HSE06 run on near-interface C_O with added F in a-SiO₂/a-InGaZnO₄ (model 2), 6.6 Å into the amorphous InGaZnO4 from interface 1 (remark: one site in one model; the glass itself may hold the carrier; includes a wider rearrangement of the stack; an unsure charge correction; this method missed its lab check) finished: thermodynamic transition level ε(+5/+3) relative to the valence band maximum of amorphous InGaZnO₄ = 2.47 eV
HISS run on Zn on Al's site near the interface of amorphous Al2O3 on amorphous InGaZnO4, 0.4 Å into the amorphous Al2O3 from interface 2, at a site bonded to 4 O (remark: one site in one model; a metastable level in HSE06; involves a charge at which the stack's own anions bond to each other; not converged with the cell's size; the same calculation in HSE06 missed its lab check) finished: thermodynamic transition level ε(+1/0) relative to the valence band maximum of amorphous InGaZnO₄ = 1.86 eV
r²SCAN run on defect complex of C_O and H near the interface of amorphous HfO₂ on amorphous InGaZnO₄, 3.1 Å into the amorphous InGaZnO4 from interface 1 (remark: one site in one model; a metastable level in HSE06; the glass itself may hold the carrier; the passivant doesn't stay bonded at the defect; includes a wider rearrangement of the stack; its depth differs with its charge; the same calculation in HSE06 missed its lab check) finished: thermodynamic transition level ε(0/-1) relative to the valence band maximum of amorphous InGaZnO₄ = 1.45 eV